Calculated properties

bare Mo(110) versus methylated amorphous SiO2 (a model of SiOCH), with 2.8 Si-CH3 and 1.4 OH per nm², initial uptake of bis(cyclopentadienyl)dihydridomolybdenum with no inhibitor, P_prec = 10 Pa by transition-state theory on r2SCAN+rVV10 (no better than guessing on published processes) (remark: this method missed its lab check on sticking probabilities; first steps on ideal surfaces, not a film's selectivity; one patch of a glass that a learned potential made; the slab may have a lower form; this approach missed its lab check on selectivity; uptake on Mo(110) may be too high) -> decadic logarithm of the uptake rate ratio r(Mo(110))/r(SiOCH) at 150 °C 17.6, decadic logarithm of the uptake rate ratio r(Mo(110))/r(SiOCH) at 250 °C 15.4, decadic logarithm of the uptake rate ratio r(Mo(110))/r(SiOCH) at 350 °C 13.8